We ran PBEsol on triclinic MgBeCu2F8 [P-1, triclinic] and found that its B0 is 83 GPa. We ran PBEsol on rhombohedral Ca3Lu4O9 [R32, rhombohedral] and found that its ΔHf is -3.29 eV atom⁻¹. When tetragonal CuAgAl2O4 [I-4, tetragonal] is calculated with PBEsol, the V/N is 11.7 Å^3/atom. When tetragonal YSc2Rh3 [P4/mmm, tetragonal] is calculated with HSE06 (remark: doubtful), the D(E) averaged from about 0.2 eV below to about 0.2 eV above EF is 0.196 states/eV per atom. When RhPtNi2Cu4 [Fmm2] is calculated with PBEsol, the D(E) averaged from about 0.4 eV below to about 0.4 eV above EF is 1.099 states/eV per atom, the spin polarization near the Fermi level is -18.42 %, the G_VRH is 74.20 GPa, the VRH Young's modulus is 198.7 GPa, the maximum phonon frequency at Γ (simulation cell) is 268.5 cm⁻¹ and the highest spin magnetic moment among all atomic sites is 0.429 Bohr magnetons. When hexagonal Li10N3Br [P-6m2, hexagonal] (+2% equibiaxial strain in (0001)) is calculated with PBEsol, the calculated VBM–CBM gap is 1.38 eV. When Nb2Re3 [C2/m] is calculated with mBEEF, the ΔHf is -0.08 eV atom⁻¹. We ran PBEsol on tetragonal BaLaNiO4 [I4mm, tetragonal] and found that its V/N is 13.4 Å^3/atom. When NbWRuC3 [Amm2] is calculated with LDA (remark: doubtful: it includes the strain energy of another functional's geometry), the ΔHf is -0.02 eV atom⁻¹. We ran HSE06 on orthorhombic AlB3P2As2 [Cmm2, orthorhombic] and found that its calculated Eg^dir is 1.192 eV, its orientationally averaged effective hole mass (harmonic average) is 0.264 m_e, its G_VRH is 100.6 GPa, its VRH Young's modulus is 239.4 GPa, its ν_VRH is 0.191 and its Vickers hardness (empirical model) is 15.19 GPa. We ran BEEF-vdW on monoclinic Ba2BiTaO6 (+2% uniaxial strain parallel to [001]) and found that its strain energy Es is 3.013 meV atom⁻¹ and its uniaxial stress σ (positive in tension) is 3.105 GPa. We ran EV93 on hexagonal NaLa2C3O9F [P-6m2, hexagonal] (remark: doubtful) and found that its orientationally averaged effective hole mass (harmonic average) is 2.097 m_e. We ran r2SCAN50 on cubic BaY2O4 [Fd-3m, cubic] and found that its V/N is 17.2 Å^3/atom. When CaF2-type PtAl2 (shear strain of +1.12% between the [001] and [110] directions) is calculated with HSE06, the D(E) averaged from about 0.2 eV below to about 0.2 eV above EF is 0.336 states/eV per atom, the average band velocity magnitude at EF is 11.73 10⁵ m/s, the strain energy Es is 0.513 meV atom⁻¹ and the shear stress component is 0.809 GPa. When cubic Cs2NaAlF6 [Fm-3m, cubic] is calculated with GW (G₀W₀@PBE), the calculated VBM–CBM gap is 10.46 eV. When orthorhombic Ca3BrCl5 [Amm2, orthorhombic] is calculated with HSE06, the calculated VBM–CBM gap is 6.20 eV. When trigonal HfSnSSe3 [P3m1, trigonal] is calculated with GLLB-SC, the orientationally averaged effective hole mass (harmonic average) is 0.318 m_e. We ran PET-OMat-S (machine-learned potential) on MgCu2SnSSe3 [Cm] and found that its B0 is 55 GPa. We ran WC on cubic MgLu3N [Pm-3m, cubic] and found that its D(E) averaged from about 0.2 eV below to about 0.2 eV above EF is 1.080 states/eV per atom. When rhombohedral Hf2Mo3Cr [R-3m, rhombohedral] is calculated with HSEsol+SOC, the V/N is 16.6 Å^3/atom. When TlGa4AlP6 [P3m1] is calculated with PET-OMat-S (machine-learned potential), the lowest q = 0 optical phonon frequency ν_opt (minus sign if imaginary) is 33.67 cm⁻¹. When hexagonal ScRhGe [P-62m, hexagonal] (lattice parameters set to ScCuGe values) is calculated with HSE06, the D(E) averaged from about 0.2 eV below to about 0.2 eV above EF is 0.272 states/eV per atom. When rhombohedral SrCdS2O8 [R-3, rhombohedral] is calculated with r2SCAN+D4, the electron band mass is 0.59 m_e. When tetragonal Sr2CaBN3 [P4/mmm, tetragonal] is calculated with MACE-MPA-0 (machine-learned potential), the B0 is 75 GPa. We ran r2SCAN on tetragonal In3Al2P5 [I-4m2, tetragonal] (-2% equibiaxial strain in (001)) and found that its strain energy Es is 6.716 meV atom⁻¹ and its avg. in-plane stress (+ = tension) is -2.333 GPa. We ran MACE-MPA-0 (machine-learned potential) on monoclinic LaZn2Ge2 [C2/m, monoclinic] and found that its lowest q = 0 optical phonon frequency ν_opt (minus sign if imaginary) is 39.98 cm⁻¹. We ran PET-OMAD-S (machine-learned potential) on orthorhombic Y2InAl [Amm2, orthorhombic] and found that its B0 is 57 GPa. When cubic Ce3GaO [Pm-3m, cubic] is calculated with HSE06, the calculated VBM–CBM gap is 0.00 eV. We ran GFN1-xTB (tight binding) on In4P3Bi [Amm2] and found that its V/N is 30.0 Å^3/atom. When monoclinic In4SnO8 [C2/m, monoclinic] is calculated with PBEsol+D3 (remark: doubtful: it relaxed to a cell whose proportions differ from the given one's by over 8%), the calculated VBM–CBM gap is 1.00 eV. We ran SevenNet-0 (machine-learned potential) on rhombohedral Cs2RbMg3H9 [R-3m, rhombohedral] (remark: without LO-TO splitting) and found that its ω_max(Γ) is 1077 cm⁻¹. We ran vdW-DF-cx on NiRh5 [P-6m2] (remark: doubtful) and found that its net magnetization is 0.11 μB/atom.